Computed values

crystal; space group; theory; result
Mg3ZrZn4; P4/mmm, No. 123; r2SCAN; bulk modulus K 72 GPa
Ca3V5O12; C2/c; HSE06; theoretical E_gap 2.11 eV
CrFeB2; Amm2, No. 38; r2SCAN; "volume magnetization μ0M 1.00 T; spin polarisation P(EF) -21 %"
RuRh6Pd; P4/mmm, No. 123; r2SCAN; bulk resistivity times mean free path along the axis where the product is largest 6.93 ×10⁻¹⁶ Ω m²
RbFe2Te3; Cmcm, No. 63; r²SCAN+rVV10 shifted to the HSE06 gap; "zero-frequency electronic refractive index 2.95; ε∞ 8.71; refractive index n (λ = 589 nm) 3.58; long-wavelength birefringence 0.294; birefringence value (Δn) at λ = 589 nm 0.460; direct-transition absorption onset at α = 1 × 10⁴ cm⁻¹ 1.51 eV"
C16H20O3S; Cc, No. 9; r²SCAN+rVV10; "shortest H–O distance 0.98 Å; shortest C–H distance 1.08 Å; shortest C–O distance 1.34 Å; shortest C–C distance 1.37 Å; shortest O–S distance 1.45 Å"
Mg3HfPt2; Pmc21, No. 26; r2SCAN; "ε2 at 0.5 eV excluding the intraband (Drude) term 94; ε2 at 0.75 eV excluding the intraband (Drude) term 71; ε2 at 1 eV excluding the intraband (Drude) term 41; ε2 at 1.25 eV excluding the intraband (Drude) term 31; ε2 at 1.5 eV excluding the intraband (Drude) term 25; ε2 at 2 eV excluding the intraband (Drude) term 18"
YAu2Ga2; P4/nmm, No. 129; r2SCAN; "4d-projected electron count per Y site in the occupied bands 2.0; occupied Y 4d band centre relative to EF -2.40 eV; 5d-projected electron count per Au site in the occupied bands 9.5; occupied Au 5d band centre relative to EF -5.37 eV; 4s-projected electron count per Ga site in the occupied bands 1.2; occupied Ga 4s band centre relative to EF -6.93 eV"
RbIrCl6; R-3m, No. 166; r²SCAN+rVV10; magnetization M 0.00 μ_B/atom
Rb3Co(NO3)Cl4; Pnma, No. 62; r²SCAN+U; "average Rb Bader charge 0.89 e; average Co Bader charge 1.20 e; average N Bader charge 0.88 e; average Cl Bader charge -0.74 e; average O Bader charge -0.60 e"
Pd2PtAgB; P4/mmm, No. 123; r2SCAN; "2p-projected electron count per B site in the occupied bands 2.4; occupied B 2p band centre relative to EF -5.07 eV"
Y6P5Te; C2/m, No. 12; r2SCAN; DOS at the Fermi level 0.17 per eV per atom